Simulation summary

Crystal & Symmetry & Case & Theory & Remark & Result \\
\hline
Si-I & - & Mo$_\text{Si}$, net spin 2 μB at charge 0 and 1 μB at charge -1 & DD-r²SCAN + one-dimensional multiphonon theory with HSE06 coupling & such values missed their lab check badly, and real capture can be far faster & direct MPE electron capture cross section at 300 K (initial charge 0) 1.7e-15 cm² \\
monoclinic HfO2 & P21/c & Si on Hf's site, net spin 0 μB at charge 0 and 1 μB at charge -1, in a metastable form at charge 0 & HSE06 + one-dimensional multiphonon theory & one vibration describes it poorly; from an extrapolated curve; such values missed their lab check badly, and real capture can be far faster & direct MPE electron capture cross section at 300 K (initial charge 0) 9.9e-20 cm²; direct MPE electron capture cross section at 150 K (initial charge 0) 7.4e-24 cm²; direct MPE electron capture cross section at 450 K (initial charge 0) 3.9e-18 cm²; direct multiphonon electron capture coefficient at 300 K for the defect in charge state 0 9.3e-13 cm³/s; activation energy of the electron capture cross-section near 300 K, charge state 0 0.28 eV \\
hexagonal GaN & - & Nb$_\text{Ga}$, net spin 1 μB at charge +1 and 2 μB at charge 0 & HISS + one-dimensional multiphonon theory with HSE06 coupling & other routes probably dominate; such values missed their lab check badly, and real capture can be far faster & direct MPE electron capture cross section at 300 K (initial charge +1) 4.5e-16 cm² \\
α-quartz SiO$_2$ & P3$_2$21 & Ir$_\text{i}$, net spin 0 μB at charge -1 and 1 μB at charge -2, in a metastable form at charge -1 & r²SCAN + one-dimensional multiphonon theory with HSE06 coupling & the repulsion is overstated; such values missed their lab check badly, and real capture can be far faster & direct MPE electron capture cross section at 300 K (initial charge -1) 3.9e-19 cm² \\